Calculated properties

Compound	Space group	Case	Theory	Result	lab value
rhombohedral S3 Se3 Ti1 Zr2	R3, No. 146	uniaxially strained by -0.5% along [11-20]	rev-vdW-DF2	energy relative to the unstrained cell 0.216 meV/atom; uniaxial stress, positive in tension -0.575 GPa	-
cubic PbO (lead(II) oxide)	F-43m, No. 216	-	r²SCAN+rVV10	density 8.529 g/cm³; mean distance to the nearest neighbour 2.417 Å; lattice constant a 5.581 Å; shortest distance from Pb to another atom 2.417 Å	PbO (phase not stated): density = 9.13 g/cm³